| crystal | case | functional | shortest interfacial N-Y bond, adsorbate N to substrate Y [Å] | shortest interfacial Hf-O bond, adsorbate Hf to substrate O [Å] | maximum change in Hf–N bond length upon adsorption [Å] | maximum change in C–N bond length upon adsorption [Å] | maximum change in C–H bond length upon adsorption [Å] |
|---|---|---|---|---|---|---|---|
| Hf(NEtMe)4 adsorbed on bare bixbyite Y2O3(111) | undissociated, 0.52 molecules/nm² | r²SCAN+rVV10 | 2.51 | 2.12 | 0.165 | 0.023 | 0.018 |